Simulation summary

Formula	Symmetry	Method	Result
hexagonal Yb3Ni7B2	P63/mmc	DFT (r2SCAN)	magnetic moment 0.0 μB per atom
Ba2ZnHfS5	Cmc21	r2SCAN+rVV10	electron density-of-states effective mass 0.79 m_0; Nc at 300 K 1.7e+19 per cm³; energy separation between the two lowest conduction bands 0.30 eV; hole mass 1.3 m_0; hole DOS effective mass 1.3 m_0; effective density of states in the valence band at 300 K 3.6e+19 per cm³
Y4RuAu3	P4/mmm	DFT (r2SCAN)	wavelength at the reflectance minimum 440 nm; reflectivity at the dip 31 %
cubic Cs4CaNp3O12	Im-3m	hybrid DFT (HSE06)	calculated energy gap 3.3 eV